First-principles data

BaZn(BO3)F (space group P-6, no. 174), S at the F position, growth conditions most conducive to defect formation | r2SCAN with HSE06 band edges | formation energy with Fermi level at valence band top (charge +2) -0.51 eV | formation energy with Fermi level at valence band top (charge +1) 0.23 eV
potassium triniobate (space group Cmcm, no. 63), O self-interstitial, growth conditions most conducive to defect formation | r2SCAN with HSE06 band edges | formation energy with Fermi level at valence band top (charge +1) 0.00 eV
Na2Ba2UO2S4 (space group P-1, no. 2), La at the Ba position, growth conditions most conducive to defect formation | r2SCAN with HSE06 band edges (remark: further charges may be stable) | formation energy with Fermi level at valence band top (charge +1) -1.11 eV | formation energy with Fermi level at valence band top (charge 0) 0.66 eV
BaAlNbO5 (space group C2/c), W on Nb's site, in the growth that favours it most | r2SCAN with HSE06 band edges | formation energy with Fermi level at valence band top (charge +1) -2.94 eV | formation energy with Fermi level at valence band top (charge 0) 0.81 eV | formation energy with Fermi level at valence band top (charge -1) 4.91 eV
tetragonal tungsten(VI) oxide (space group P4/ncc, no. 130), W vacancy, growth conditions most conducive to defect formation | r2SCAN with HSE06 band edges (remark: The perfect crystal gains by a distortion that a defect or a carrier set off in another calculation, so it is probably unstable at 0 K, and these numbers are for the undistorted form) | formation energy with Fermi level at valence band top (charge +1) 5.85 eV | formation energy with Fermi level at valence band top (charge -1) 8.78 eV | formation energy with Fermi level at valence band top (charge -2) 10.29 eV
Ge3SiO8 (space group P3221), Al on Ge's site, site 3a at 0.27 0 2/3, in the growth that favours it most | r2SCAN with HSE06 band edges (remark: further charges may be stable) | formation energy with Fermi level at valence band top (charge 0) 1.82 eV | formation energy with Fermi level at valence band top (charge -1) 4.08 eV
Mg5CdS6 (space group C2/m, no. 12), Gd at the Cd position, growth conditions most conducive to defect formation | r2SCAN with HSE06 band edges (remark: further charges may be stable) | formation energy with Fermi level at valence band top (charge +1) -1.92 eV | formation energy with Fermi level at valence band top (charge 0) 1.13 eV
C6H4Ag2N2O5 (space group P21/c, no. 14), F at the O position, Wyckoff position 4e at (0.18, 0.52, 0.25), chemical potentials fixed by the host's decomposition products | r2SCAN+rVV10 with HSE06 band edges (remark: further charges may be stable) | formation energy with Fermi level at valence band top (charge +1) -0.42 eV
Sc3GaO6 (space group R-3, no. 148), N at the O position, at (0.03, 0.21, 0.4), Wyckoff 18f, defect E_form minimized over allowed chemical potentials | r2SCAN with HSE06 band edges | formation energy with Fermi level at valence band top (charge +2) -0.31 eV
Hg2P2O7·2H2O (space group P-1), interstitial H, in equilibrium with the phases into which the crystal would decompose | r2SCAN with HSE06 band edges | formation energy with Fermi level at valence band top (charge +1) -1.36 eV | formation energy with Fermi level at valence band top (charge 0) 1.57 eV
zirconium fluoride (space group P21/c, no. 14), Ta at the Zr position, growth conditions most conducive to defect formation | r2SCAN with HSE06 band edges (remark: further charges may be stable) | formation energy with Fermi level at valence band top (charge +1) -5.83 eV | formation energy with Fermi level at valence band top (charge 0) 0.54 eV
ferroelectric LN, F at the O position, growth conditions most conducive to defect formation | r2SCAN with HSE06 band edges (remark: further charges may be stable) | formation energy with Fermi level at valence band top (charge 0) 0.80 eV
monoclinic perovskite bismuth scandate, Sn at the Bi position, growth conditions most conducive to defect formation | r2SCAN with HSE06 band edges | formation energy with Fermi level at valence band top (charge +1) -0.56 eV
PdGeO4 (space group C2/m, no. 12), Cl at the O position, Wyckoff position 4i (0.11, 0, 0.38), chemical potentials set by the decomposition products | r2SCAN+rVV10 with HSE06 band edges (remark: further charges may be stable) | formation energy with Fermi level at valence band top (charge +1) 0.22 eV
CuNb3O8 (space group P21/c, no. 14), F at the O position, 4e position (0.15, 0.07, 0.45), grown under conditions most conducive to this defect | r2SCAN with HSE06 band edges (remark: further charges may be stable) | formation energy with Fermi level at valence band top (charge +1) 0.20 eV
Ba2Hf3O8 (space group C2/m), V on Hf's site, site 4h at 0 0.26 0.5, in the growth that favours it most | r2SCAN with HSE06 band edges | formation energy with Fermi level at valence band top (charge +1) -2.48 eV | formation energy with Fermi level at valence band top (charge 0) 0.38 eV | formation energy with Fermi level at valence band top (charge -1) 4.09 eV | formation energy with Fermi level at valence band top (charge -2) 8.67 eV
NASICON-type RbSn2(PO4)3, Sn self-interstitial, growth conditions most conducive to defect formation | r2SCAN with HSE06 band edges (remark: further charges may be stable) | formation energy with Fermi level at valence band top (charge +1) 0.24 eV
Ba5V3O12F (space group P63/m), La on Ba's site, site 4f at 1/3 2/3 0.0, in the growth that favours it most | r2SCAN with HSE06 band edges (remark: further charges may be stable) | formation energy with Fermi level at valence band top (charge +1) -3.72 eV | formation energy with Fermi level at valence band top (charge 0) 1.17 eV
HfSnO4 (space group Cmmm, no. 65), antisite Sn on the Hf sublattice, growth conditions most conducive to defect formation | r2SCAN with HSE06 band edges | formation energy with Fermi level at valence band top (charge 0) 0.02 eV
rhombohedral YOF (space group R-3m), O on F's site, in the growth that favours it most | r2SCAN with HSE06 band edges | formation energy with Fermi level at valence band top (charge +2) -0.85 eV | formation energy with Fermi level at valence band top (charge +1) -0.13 eV | formation energy with Fermi level at valence band top (charge 0) 1.58 eV | formation energy with Fermi level at valence band top (charge -1) 2.86 eV
hafnium titanate (space group I41/a, no. 88), antisite Ti on the Hf sublattice, growth conditions most conducive to defect formation | r2SCAN with HSE06 band edges | formation energy with Fermi level at valence band top (charge 0) 0.67 eV | formation energy with Fermi level at valence band top (charge -1) 4.43 eV | formation energy with Fermi level at valence band top (charge -2) 8.78 eV
orthorhombic inverse perovskite Sr3SiO, Cl at the O position, growth conditions most conducive to defect formation | r2SCAN+rVV10 with HSE06 band edges (remark: further charges may be stable) | formation energy with Fermi level at valence band top (charge +1) 0.97 eV
MgTi2O2(PO4)2 (space group P21/c, no. 14), antisite Ti on the Mg sublattice, growth conditions most conducive to defect formation | r2SCAN with HSE06 band edges (remark: further charges may be stable) | formation energy with Fermi level at valence band top (charge 0) 0.59 eV
barium indium tantalate (space group Fm-3m, no. 225), Co at the Ta position, growth conditions most conducive to defect formation | r2SCAN with HSE06 band edges | formation energy with Fermi level at valence band top (charge +3) -1.12 eV | formation energy with Fermi level at valence band top (charge +2) -0.20 eV | formation energy with Fermi level at valence band top (charge +1) 0.35 eV
YBiO4 (space group P2/c, no. 13), O self-interstitial, chemical potentials set by the host's decomposition products | r2SCAN with HSE06 band edges (remark: further charges may be stable) | formation energy with Fermi level at valence band top (charge +2) -0.73 eV
rutile stannic oxide, Si at the Sn position, growth conditions most conducive to defect formation | r2SCAN with HSE06 band edges | formation energy with Fermi level at valence band top (charge +1) 1.12 eV
lithium metaborate (space group I-42d, no. 122), Cl at the O position, growth conditions most conducive to defect formation | r2SCAN with HSE06 band edges | formation energy with Fermi level at valence band top (charge +1) -0.79 eV
thorium oxyselenide (space group P4/nmm, no. 129), N at the O position, growth conditions most conducive to defect formation | r2SCAN with HSE06 band edges | formation energy with Fermi level at valence band top (charge 0) 0.97 eV | formation energy with Fermi level at valence band top (charge -1) 0.98 eV
Li2TaNbO6 (space group R3), Ti on Ta's site, in the growth that favours it most | r2SCAN with HSE06 band edges | formation energy with Fermi level at valence band top (charge +2) -0.82 eV
orthorhombic yttrium trifluoride (space group Pnma, no. 62), Ti at the Y position, growth conditions most conducive to defect formation | r2SCAN with HSE06 band edges (remark: further charges may be stable) | formation energy with Fermi level at valence band top (charge 0) 0.92 eV
MgZnO2 (space group R-3m, no. 166), Zn self-interstitial, growth conditions most conducive to defect formation | r2SCAN with HSE06 band edges (remark: further charges may be stable) | formation energy with Fermi level at valence band top (charge +2) -1.39 eV
wolframite-type scandium niobate (space group P2/c, no. 13), antisite Nb on the Sc sublattice, growth conditions most conducive to defect formation | r2SCAN with HSE06 band edges | formation energy with Fermi level at valence band top (charge +2) -7.53 eV | formation energy with Fermi level at valence band top (charge +1) -3.56 eV | formation energy with Fermi level at valence band top (charge 0) 0.76 eV | formation energy with Fermi level at valence band top (charge -1) 5.47 eV | formation energy with Fermi level at valence band top (charge -2) 10.77 eV